First-principles data

We ran PET-OMAD-S (machine-learned potential) on BeMg3S4 (I-42m) and found that its volume is 20.1 Å³/atom. We ran OFR2 on Co2PtNiSi2 (P-4m2, No. 115) and found that its volume is 12.7 Å³/atom. We ran r2SCAN+SOC on In3P2Sb (I4/mmm, No. 139) and found that its volume is 23.4 Å³/atom. We ran PBEsol on Ru3Pt2PdNi6 (Pmm2, No. 25) and found that its volume is 12.3 Å³/atom. We ran MACE-MPA-0 (machine-learned potential) on In4NP2Sb (P3m1) (P3m1 order with 10% unlike pairs) and found that its volume is 25.9 Å³/atom. We ran PET-OMat-S (machine-learned potential) on V3Rh3Co2 (Immm, No. 71) and found that its volume is 12.9 Å³/atom. When Sn3S4Te2 (P3m1, No. 156) is calculated with SCAN+rVV10, the volume is 25.5 Å³/atom. When NbW2Ge2Si4 (Fmm2, No. 42) is calculated with HSE06, the volume is 14.2 Å³/atom. We ran HISS on Hf2ZrVN4 (Pmmm) (at 3 GPa) and found that its volume is 11.1 Å³/atom. When Co2PtNi8 (C2/m, No. 12) is calculated with MACE-MPA-0 (machine-learned potential), the volume is 11.4 Å³/atom. When YTa7O19 (P-6c2, No. 188) (biaxially strained by +1.5% in the (0001) plane) is calculated with r2SCAN, the volume is 12.6 Å³/atom. We ran PET-OMAD-S (machine-learned potential) on ZnGeSb2 (R3m, No. 160) and found that its volume is 28.2 Å³/atom.